Computed values

crystal	symmetry	system	functional	result
Fe₈Co₅Ni₃	P2/m	biaxially strained by +0.8% in the (001) plane	PBE	density of states within about 0.4 eV of the Fermi level 0.959 states/eV per atom; spin polarisation near the Fermi level -67.09 %; largest spin moment on one atom 2.759 μB; energy relative to the unstrained cell 0.988 meV/atom; mean in-plane stress, positive in tension 1.972 GPa
Fe₂CoPt	Amm2	+3% [001] uniaxial strain, lateral dimensions fixed	PBE	density of states within about 0.4 eV of the Fermi level 1.021 states/eV per atom; spin polarisation near the Fermi level -57.97 %; largest spin moment on one atom 2.887 μB; energy relative to the unstrained cell 7.600 meV/atom; uniaxial stress, positive in tension 6.084 GPa
HgBa2Ca2Zn3O8	P4/mmm	-0.8% uniaxial strain along [100]	r²SCAN	density of states within about 0.4 eV of the Fermi level 0.122 states/eV per atom
InB₆As₇	Fmm2	-	PBE+D3	density of states within about 0.4 eV of the Fermi level 0.064 states/eV per atom